Calculated properties

BePtOs2 (P4mm) by r2SCAN meta-GGA → net magnetic moment μ 0.0 μ_B/atom
GaInPdTe3 (P3m1) by DFT (PBEsol) → net magnetic moment μ 0.0 μ_B/atom
TiTl2F6 (P-3m1) by r2SCAN+rVV10 → net magnetic moment μ 0.0 μ_B/atom
cubic nickel diphosphide by DFT (PBEsol) → net magnetic moment μ 0.0 μ_B/atom
HgLiCO3 (P-1) by HSE06 hybrid DFT → net magnetic moment μ 0.0 μ_B/atom
SrH3F5 (Pcca) by r2SCAN meta-GGA → net magnetic moment μ 0.0 μ_B/atom
Mg4Rh2H11 (P4mm) by r2SCAN meta-GGA → net magnetic moment μ 0.0 μ_B/atom
BiCaO2Cl (P2_1/m) by HSE06 hybrid DFT → net magnetic moment μ 0.0 μ_B/atom
ZnCN2 (C2/c) by r2SCAN meta-GGA → net magnetic moment μ 0.0 μ_B/atom
Ba5SrPtHg2 (I4mm) by r2SCAN meta-GGA → net magnetic moment μ 0.0 μ_B/atom
LiZnAs (Pnma) by HSE06+D3 → net magnetic moment μ 0.0 μ_B/atom
Mg2BaLi2Ge2 (R-3m) by r2SCAN meta-GGA → net magnetic moment μ 0.0 μ_B/atom
CuBa2NaO4 (I4/mmm) by r2SCAN+rVV10 → net magnetic moment μ 0.0 μ_B/atom
zinc monoarsenide (F-43m) by r2SCAN+rVV10 → net magnetic moment μ 0.0 μ_B/atom
IrPd3K2Te4 (P-4m2) by r2SCAN meta-GGA → net magnetic moment μ 0.0 μ_B/atom
copper dialuminide (P-62m) by r2SCAN meta-GGA → net magnetic moment μ 0.0 μ_B/atom
BaB2C5 (C2) by r2SCAN meta-GGA → net magnetic moment μ 0.0 μ_B/atom
CsIBrF (P4mm) by r2SCAN+rVV10 → net magnetic moment μ 0.0 μ_B/atom
Os4B4H (P-3m1) by r2SCAN meta-GGA → net magnetic moment μ 0.0 μ_B/atom
CdNa2O2 (Pbcn) by r2SCAN meta-GGA → net magnetic moment μ 0.0 μ_B/atom
barium fluorohydride (P4/nmm) by r2SCAN+rVV10 → net magnetic moment μ 0.0 μ_B/atom
disilicon hexaiodide (R-3) by HSE06+D3 → net magnetic moment μ 0.0 μ_B/atom
PtB8O6 (P-3) by r2SCAN meta-GGA → net magnetic moment μ 0.0 μ_B/atom
Y10C4I11 (C2/m) by r2SCAN+rVV10 → net magnetic moment μ 0.0 μ_B/atom
CsHI2Cl2 (Cm) by vdW-DF-cx → net magnetic moment μ 0.0 μ_B/atom
NaLiZnSe2 (Amm2) by r2SCAN meta-GGA → net magnetic moment μ 0.0 μ_B/atom
ZrInCuO4 (R3m) by r2SCAN meta-GGA → net magnetic moment μ 0.0 μ_B/atom
W2TbLiO8 (C2) by r2SCAN meta-GGA (remark: 4f moments left out) → net magnetic moment μ 0.0 μ_B/atom
TaCu3Se3S (R3m) by DFT (PBE) → net magnetic moment μ 0.0 μ_B/atom
Al3Ir4Mg (I4/mmm) by r2SCAN meta-GGA → net magnetic moment μ 0.0 μ_B/atom
GaSr2Ge (Amm2) by r2SCAN meta-GGA → net magnetic moment μ 0.0 μ_B/atom
Y2Pd2In (P4/mbm) by r2SCAN meta-GGA → net magnetic moment μ 0.0 μ_B/atom